DFT results

NiTa3S6 (P6_3/mcm) / r2SCAN meta-GGA / D_calc 7.61 g/cm3 / energy relative to competing phases -10 meV atom⁻¹ / cohesion energy 5.78 eV atom⁻¹ / Fermi-level density of states 0.25 per eV per atom
HPO3 (Pbcm) / r²SCAN+D4 / D_calc 2.60 g/cm3 / energy relative to competing phases -33 meV atom⁻¹; vs measured: HPO3 (phase not stated): density 2.2 g/cm³
Sm2Pt2Hg (P4/mbm) / r2SCAN meta-GGA / D_calc 12.98 g/cm3 / energy relative to competing phases -7 meV atom⁻¹ / Fermi-level density of states 0.72 per eV per atom
silicon diiodide (R-3) / r²SCAN+D4 / D_calc 3.67 g/cm3 / energy relative to competing phases 33 meV atom⁻¹
Li2NiGe (I4/mmm) / r2SCAN meta-GGA / D_calc 4.77 g/cm3 / cohesion energy 3.13 eV atom⁻¹ / Fermi-level density of states 0.408 per eV per atom
Ca2FeO4 (Pbca) / r²SCAN+U / D_calc 3.96 g/cm3 / energy relative to competing phases -1 meV atom⁻¹
KLa2CuS6 (C2/c) / r²SCAN+rVV10 / D_calc 3.91 g/cm3 / energy relative to competing phases 11 meV atom⁻¹ / cohesion energy 4.80 eV atom⁻¹
CsBaVS4 (P2_1/m) / DFT (PBE) / D_calc 3.26 g/cm3 / energy relative to competing phases -57 meV atom⁻¹ / cohesion energy 4.33 eV atom⁻¹
KVO2 (I-42d) / r²SCAN+U / D_calc 3.23 g/cm3 / energy relative to competing phases 82 meV atom⁻¹
Na3Tm5Ag2Te10 (C2/m) / HSEsol / D_calc 6.94 g/cm3 / energy relative to competing phases 39 meV atom⁻¹
beta-KBiP2Se6 / r²SCAN+rVV10 / D_calc 4.82 g/cm3 / energy relative to competing phases -28 meV atom⁻¹ / cohesion energy 3.17 eV atom⁻¹
Ac2NiCoO6 (R-3) / HSE06 hybrid DFT / D_calc 9.37 g/cm3
BeMnCl4 (Cmcm) / r²SCAN+U+rVV10 / D_calc 2.72 g/cm3 / energy relative to competing phases 44 meV atom⁻¹
WCoB (Pnma) / DFT (PBEsol) / D_calc 14.02 g/cm3 / Fermi-level density of states 0.21 per eV per atom; vs measured: density 13.69 g/cm³
Ru2GaAl3 (C2) / r2SCAN meta-GGA / D_calc 7.09 g/cm3 / energy relative to competing phases -5 meV atom⁻¹ / cohesion energy 5.06 eV atom⁻¹
Heusler Co2VGa / r2SCAN meta-GGA / D_calc 8.47 g/cm3 / energy relative to competing phases -101 meV atom⁻¹ / cohesion energy 4.56 eV atom⁻¹ / Fermi-level density of states 0.28 per eV per atom
NaCuTe (P4/nmm) / r2SCAN meta-GGA / D_calc 5.26 g/cm3 / energy relative to competing phases 34 meV atom⁻¹ / cohesion energy 3.00 eV atom⁻¹
VIBr2 (P-1) / r²SCAN+U+rVV10 / D_calc 4.61 g/cm3 / energy relative to competing phases 19 meV atom⁻¹
Pb2FeRuO6 (R3) / r²SCAN+rVV10 / D_calc 9.10 g/cm3 / energy relative to competing phases 29 meV atom⁻¹ / cohesion energy 4.86 eV atom⁻¹
Cs2CrTe2 (Ibam) / r2SCAN meta-GGA / D_calc 4.30 g/cm3 / energy relative to competing phases -8 meV atom⁻¹ / cohesion energy 2.81 eV atom⁻¹ / Fermi-level density of states 0.52 per eV per atom
MoAl3 (Immm), spin-unpolarized / r2SCAN meta-GGA / D_calc 4.93 g/cm3 / cohesion energy 4.39 eV atom⁻¹ / Fermi-level density of states 0.822 per eV per atom
PbCuF4 (I4/mcm) / r2SCAN meta-GGA / D_calc 6.53 g/cm3 / energy relative to competing phases -2 meV atom⁻¹ / cohesion energy 3.91 eV atom⁻¹
InAlSe3 (R3m) / r²SCAN+rVV10 / D_calc 4.97 g/cm3 / energy relative to competing phases 30 meV atom⁻¹ / cohesion energy 3.72 eV atom⁻¹
double perovskite Sr2YBiO6 / DFT (PBE) / D_calc 6.20 g/cm3 / energy relative to competing phases -48 meV atom⁻¹ / cohesion energy 5.29 eV atom⁻¹